Q: What does AM05 give for rock salt TiN?
A: The density of states within about 0.2 eV of the Fermi energy is 0.423 states/eV per atom and the average band velocity magnitude at E_F is 7.045 10⁵ m/s.

Q: What does GGA-PBEsol give for the face-centered cubic Al (1 1 1) surface (11.7-Å-thick slab)?
A: The density of states within about 0.2 eV of the Fermi energy is 0.476 states/eV per atom.

Q: What does GGA-PBE give for the (100) surface of LaIrGe3 [I4mm] (8.9 Å film)?
A: The density of states within about 0.2 eV of the Fermi energy is 0.447 states/eV per atom.

Task: estimate the GGA-PBE result for the monoclinic IrPtSi₂ (0 0 1) surface [P2₁/m, No. 11] (6.1-Å-thick slab).
Answer: density of states within about 0.2 eV of the Fermi energy 0.386 states/eV per atom

Task: estimate the LDA result for the tetragonal Hf₃Si₂ (1 0 0) surface [P4/mbm, No. 127] (10.5-Å-thick slab).
Answer: density of states within about 0.2 eV of the Fermi energy 0.907 states/eV per atom

Task: estimate the GGA-PBEsol result for the orthorhombic SnSb (1 0 0) surface [Pmna, No. 53] (9.0-Å-thick slab) (remark: doubtful).
Answer: density of states within about 0.2 eV of the Fermi energy 0.466 states/eV per atom

Task: estimate the GGA-PBEsol result for the (001) surface of rock-salt ScC [Fm-3m] (9.3 Å film).
Answer: density of states within about 0.2 eV of the Fermi energy 0.766 states/eV per atom

Task: estimate the GGA-PBE result for the tetragonal TiMoN (1 1 0) surface [I4₁md, No. 109] (4.4-Å-thick slab).
Answer: density of states within about 0.2 eV of the Fermi energy 1.009 states/eV per atom

Task: estimate the AM05 result for MgIn5 [P-62m].
Answer: density of states within about 0.2 eV of the Fermi energy 0.492 states/eV per atom

Q: What does GGA-PBEsol give for the orthorhombic Pd₂GeSi (1 0 0) surface [Pmn2₁, No. 31] (3.5-Å-thick slab)?
A: The density of states within about 0.2 eV of the Fermi energy is 0.460 states/eV per atom.

Q: What does PBE+D3(BJ) give for a freestanding sheet of rhombohedral TaSeTe [R3m, No. 160] (layer count 3)?
A: The density of states within about 0.2 eV of the Fermi energy is 0.866 states/eV per atom.

Q: What does LDA give for the tetragonal Si₃CGe₂ (1 0 0) surface [I-4m2, No. 119] (7.2-Å-thick slab)?
A: The density of states within about 0.2 eV of the Fermi energy is 0.242 states/eV per atom.